Simulation summary

amorphous SiO2 with 4.1 OH per nm², reaction O-H* + SiMe3(NMe2) → O-SiMe3* + HNMe2 (SiMe3(NMe2) = (dimethylamino)trimethylsilane), 1.45 nm² cell; rev-vdW-DF2//r2SCAN+rVV10 (remark: not checked against measurements; one patch of a glass that a learned potential made; the slab has a lower form); reaction energy (from the separated reactants to the adsorbed products) -1.37 eV; reaction energy (from the separated reactants to the separated products) -0.87 eV; reaction energy (from the separated reactants to the separated products, with the surface annealed) -0.95 eV; desorption energy of the gaseous product 0.50 eV
antiphase boundary on (1 1 0) with displacement vector 1/2[1 -1 0] in L12 Al3Li; r²SCAN; excess volume per area 0.04 Å; shortest Li-Li distance 2.95 Å; shortest Li-Al distance 2.79 Å; shortest Al-Al distance 2.81 Å
non-crystalline InGaZnO<sub>4</sub>, Ga atom (bonded to 5 O; 3.54 Å from the defect) at an O vacancy holding one H (charge -1; as H on metal; the missing O was bonded to 2 In, 1 Ga and 1 Zn; nearest metals In at 2.1 Å, Ga at 2.1 Å, Zn at 2.2 Å, In at 2.3 Å and Zn at 3.3 Å); HSE06 on r2SCAN geometries (remark: such values missed their lab check; a learned potential made the glass; it may ionize in a larger cell; metals trap two of the electrons, and in HSE06 such forms are almost never as stable as charge +1); quadrupole coupling C_Q of ⁷¹Ga -15.0 MHz
the aqueous half-reaction [Ir(NH3)4(H2O)2]⁴⁺ + e⁻ ⇌ [Ir(NH3)4(H2O)2]³⁺; r2SCAN-D4/SMD//B3LYP-D4 with no outer waters and a literature proton hydration energy (remark: the same calculation in ωB97M-V/SMD missed its lab check; the method's mean absolute error on like measurements is 0.26 V); standard reduction potential vs SHE 2.53 V
V<sub>2</sub>N (divanadium nitride) [P-31m, #162], Cu diffusing by the vacancy mechanism, on V's site, paired with a vacancy of V; r²SCAN (remark: this method missed its lab check); activation energy of diffusion at a fixed vacancy concentration 2.43 eV
Sc5Cl8 [C2/m]; optB88-vdW//rev-vdW-DF2 (remark: has imaginary modes; open d shells are described poorly without a U; only collinear orders in a small cell were searched); net magnetic moment per formula unit 0.38 μB; largest atomic moment 0.28 μB
N-for-O substitution in amorphous In-Ga oxide with 3 In to every 1 Ga, at an O site originally bonded to Ga at 1.93 Å, Ga at 1.93 Å, In at 2.13 Å; HSE06 (remark: a learned potential made the glass; not checked against measurements, and a related check on crystals missed; one site in one model); transition level above valence band (+1/-1) 1.90 eV
Si dangling bond with two Si back bonds and one O back bond near the Si(001)/Al<sub>2</sub>O<sub>3</sub> interface after H addition, 0.6 Å into the Si from interface 2, the lower (001) face of Si against Al2O3; r²SCAN (remark: one site in one model; a lower structure may be missing; the same calculation in HSE06 missed its lab check); passivation reaction energy (negative if exothermic) exchanging atoms with H2 molecules (Fermi level at mid-gap of Si) -1.09 eV
β-Si<sub>3</sub>N<sub>4</sub>(0001) surface with 6.0 NH<sub>2</sub> and 6.0 NH groups per nm², N atom (in C6H18HfN3; bonded to 2 H and Hf; accepting an H bond from N) of the adsorbed product of the step N-Hf(NEtMe)3* + NH3 → N-Hf(NH2)(NEtMe)2* + HNEtMe (earlier: Hf(NEtMe)4 binds at N-H and loses NEtMe as HNEtMe), coverage 0.67 per nm²; PBEsol ΔSCF on r2SCAN+rVV10 geometries (remark: not checked against measurements; the product may have lower forms); core-level N 1s binding-energy shift (relative to N bonded to 3 H in gaseous NH3) -4.22 eV
HfF<sub>4</sub>(100) surface, reaction Hf* + F* + C2H6(g) → Hf(C2H5)* + HF(g) at a top Hf atom (originally bonded to 6 F), 1.52 nm² cell; RPBE//r2SCAN+rVV10 (remark: not checked against measurements); reaction energy of the ligand's uptake 2.65 eV
Ge–O scission in GeO<sub>2</sub> by NH<sub>2</sub>OH(aq) (attacking atom: O, cluster model: Ge(OH)<sub>3</sub>-OGe(OH)<sub>3</sub>), 3 further explicit waters, etchant at 1 mol/L, associative path; PBE0-D3(BJ)/SMD//B3LYP-D4 (remark: this method missed its lab check; the change with temperature is unreliable); log10 of the Eyring rate per bond in s⁻¹ (80 °C, 1 mol/L of etchant) 3.1
the gas-phase dissociation SnCl4(SMe2) → SnCl4 + Me2S; ωB97M-V//ωB97X-D3(BJ) (remark: not checked against measurements); bond dissociation energy at 0 K 0.48 eV
clean silicon (001) 2×1 surface with one arsenic atom just beneath the site, reaction PH3(g) → PH2* + H* (dissociative adsorption) at the two atoms of one dimer (bare Si and bare Si), 2.36 nm² cell; transition-state theory on RPBE//r2SCAN+rVV10 (remark: r2SCAN+rVV10 missed its lab check on barriers); log10 of the rate constant of crossing the barrier in s⁻¹ (from the adsorbed state, 800 °C) 9.5; log10 of the rate constant of crossing the barrier in s⁻¹ (from the adsorbed state, 1000 °C) 10.0
Nb12O29 [C2/m]; rev-vdW-DF2 (remark: has imaginary modes; open d shells are described poorly without a U); highest phonon frequency, without LO-TO splitting 970 cm-1; zero-point energy 0.067 eV/atom; vibrational entropy at 298 K per mole of formula units 803.1 J/(mol K)
elementary step cyclo[CH(CH<sub>2</sub>CH<sub>3</sub>)CH<sub>2</sub>CH<sub>2</sub>CH<sub>2</sub>CH<sub>2</sub>]* → cyclo[C(CH<sub>2</sub>CH<sub>3</sub>)CH<sub>2</sub>CH<sub>2</sub>CH<sub>2</sub>CH<sub>2</sub>]* + H* on the Mo(110) surface; optB88-vdW//rev-vdW-DF2 (remark: not checked against measurements); reaction energy (each species adsorbed separately) -0.08 eV
rutile stannic oxide, Na dopant on a Sn site; HSE06 (remark: this charge state isn't settled); distance from the Na atom to its nearest neighbour, O (charge -2) 2.17 Å; displacement of the Na atom from the lattice site (charge -2) 0.07 Å; distance from the Na atom to its nearest neighbour, O (charge -3) 2.18 Å; displacement of the Na atom from the lattice site (charge -3) 0.00 Å
4H-silicon carbide [P6<sub>3</sub>mc, #186], N-As pair (N<sub>C</sub>–As<sub>Si</sub>), 4H polytype, charge +1, spin 1/2, on the hexagonal site of C and the quasi-cubic site of Si, about Cs symmetry, nucleus: C with 4 Si at 1.88 to 1.89 Å, 4.69 Å from the atom with the most spin; r2SCAN on HSE06 geometries; net spin on the atom (in its Voronoi cell) 0.017 electrons
IrAl intermetallic [Pm-3m, #221], unsupported (110) film with a thickness of 0.21 nm, made, 1 atomic layer, 300 K, current along [001]; RPBE on rescaled r2SCAN geometries (remark: not checked against measurements); ballistic conductance per width 4.11 G₀/nm; ballistic conductance per cross-sectional area 1.48 ×10¹⁵ S/m²; ratio to the bulk's ballistic conductance per area 4.30; ratio to the bulk's conductivity (at the same constant relaxation time) 2.74; share of the ballistic conductance in the majority spin channel 24 %
hexagonal germanium oxide, interstitial C atom; DD-RSH-CAM (remark: a lower state may be missing; the host's gap may be too wide; not converged with the cell's size; this method missed its lab check); transition level above valence band (+4/+2) 3.88 eV; transition level below conduction band (+4/+2) 4.78 eV; transition level above valence band (+2/0) 4.63 eV; transition level below conduction band (+2/0) 4.03 eV
interstitial O in amorphous Ga-Zn oxide (Ga:Zn = 2:1), at a site where it rests at charge 0 as a peroxide ion, with O bonded to Ga at 2.04 Å, Ga at 2.21 Å, and O bonded to Zn at 1.94 Å, Ga at 2.03 Å, Fermi level at the conduction band minimum, against ½O2; r²SCAN (remark: a learned potential made the glass; not checked against measurements, and a related check on crystals missed; a single hole may be bound too weakly; one site in one model); formation energy (charge -1) -0.43 eV
germanium (100) surface, initially bare with p(2×2) buckled dimers, with 7.8 × 10¹⁴ Br atoms/cm² adsorbed, removal of one surface atom as GeBr2(g), 1.28 nm² cell; r2SCAN+rVV10 (remark: not checked against measurements; a rebuilt layer, which a real surface needn't reach; an upper bound); removal energy (at the easiest site found, with any ligands taken from the surface) 0.98 eV
corundum (aluminium oxide), H-C pair (H<sub>i</sub>–C<sub>O</sub>), charge +3, C1 symmetry, atom: the defect's H, with 1 C and 1 Al as neighbours; r²SCAN; bond angle C-H-Al 110 degrees
one titanium atom on free-standing monolayer 1H-WSe<sub>2</sub> with a vacancy of one tungsten and three of its selenium neighbours (cut from the upper face); rev-vdW-DF2 on r2SCAN+rVV10 geometries (remark: the same calculation in r2SCAN+rVV10 missed its lab check); binding energy (at its deepest site, against the free atom, positive if bound) 7.02 eV; energy relative to the free atom (at the transition state for passing through) -6.90 eV; energy relative to an adatom on the pristine sheet (at its deepest site) -5.27 eV; energy relative to an adatom on the pristine sheet (at the transition state for passing through) -5.15 eV
Ru (ruthenium metal) [P6<sub>3</sub>/mmc, #194], (10-15) surface, outer planes as cut: Ru/Ru/Ru/Ru at depths of 0.0/0.7/0.8/1.5 Å; optB88-vdW//rev-vdW-DF2 (remark: not checked against measurements); work function 4.89 eV [experiment: Ru (hexagonal close packed, P63/mmc): work function 4.71 eV]
vacancy of Zr in free-standing monolayer ZrNCl (β); r2SCAN+rVV10 + spin-orbit coupling (remark: such values missed their lab check); transition level above valence band (+2/+1) 0.00 eV; transition level below conduction band (+2/+1) 2.19 eV; transition level relative to the vacuum level (+2/+1) -6.94 eV; transition level above valence band (+1/0) 0.50 eV; transition level below conduction band (+1/0) 1.69 eV; transition level relative to the vacuum level (+1/0) -6.45 eV
TaBe<sub>2</sub> intermetallic [Fd-3m, #227], r2SCAN structure; r²SCAN; product ρλ of resistivity and mean free path (constant mean free path) 16.2 ×10⁻¹⁶ Ω m²
the reaction Al(C2H5)3Cl* → Al(C2H5)2Cl* + C2H5* on Al-terminated γ-TiAl(110); harmonic transition-state theory on optB88-vdW//rev-vdW-DF2 (remark: the same calculation in rev-vdW-DF2 missed its lab check on barriers; only an estimate, as no saddle converged); log10 of the forward rate constant in s⁻¹ (200 °C) 8.7; log10 of the forward rate constant in s⁻¹ (300 °C) 9.6; log10 of the forward rate constant in s⁻¹ (400 °C) 10.1; log10 of the backward rate constant in s⁻¹ (300 °C, per site at unit coverages) 6.9
reaction Ta(HN(CH3)2)(N(CH3)2)2N* → Ta(N(CH3)2)2N* + HN(CH3)2* on N-terminated ε-TaN(10-11); r2SCAN+rVV10//rev-vdW-DF2 (remark: this method puts whole depositions too far uphill); reaction energy (each species adsorbed separately) -1.36 eV
W(110) (clean surface), reaction [C2H3O2]* + HfCp2Me2 → Me* + [C2H3O2]Hf(C5H5)2Me* (HfCp2Me2 = bis(cyclopentadienyl)dimethylhafnium) at a full inhibitor layer of acetic acid (bound by AcOH → C2H3O2* + ½ H2; 7.4 per nm²), less one molecule per cell,, 1.48 nm² cell, gas at 10 Pa; transition-state theory on r2SCAN+rVV10 (remark: not checked against measurements; from a constrained structure, not a true saddle; with estimated vibrations); Arrhenius activation energy of the reaction from the adsorbed state (250 °C) 3.56 eV; log10 of the prefactor of the reaction from the adsorbed state in s⁻¹ (250 °C) 10.0; log10 of the rate constant of the reaction from the adsorbed state in s⁻¹ (250 °C) -24.3; log10 of the reaction probability per collision (250 °C) -38.5
H-terminated Si(100)-(2×1), one H per surface dimer atom, reaction SiH3(NSi2H6) → SiH3* + NSi2H6* (opening one of the surface's Si-Si bonds), 1.18 nm² cell; HSE06-D3(BJ)//r2SCAN+rVV10 (remark: not checked against measurements); reaction energy (from the separated reactants to the adsorbed products) -0.38 eV
Zr-doped SrTiO<sub>3</sub> perovskite (1 Zr replacing Ti per 4 f.u.), (001) film clamped to the lattice of SrRuO3, space group P4, pseudocubic axes a ≤ b, single domain at 0 K and fixed strain; r2SCAN+rVV10 with PBEsol's Born charges and ε∞ (remark: this method missed its lab check; functionals give different space groups; for one orientation of the dopants; the cell is polar, so this may be a frozen ferroelectric's response; omits the quantum motion that keeps real SrTiO3 non-polar); permittivity between fields of ±1 MV/cm (normal to the film) 42.4; polarization induced by 1 MV/cm (normal to the film, in the stiffer sense) 3.46 μC/cm²; energy density stored at 1 MV/cm (normal to the film, in the stiffer sense) 1.70 J/cm³
the second transition state in the aqueous cleavage of the Si-Si bond of SiH2(OH)-SiH2PH2 (a cluster model of phosphorus-doped silicon) by HF, 3 further explicit waters, etchant at 1 mol/L, associative path; at this point: Si-Si breaks and 2 H transfers; B3LYP-D4/C-PCM; Si-Si distance (bond to the leaving group) 3.479 Å; magnitude of the imaginary frequency 86 cm-1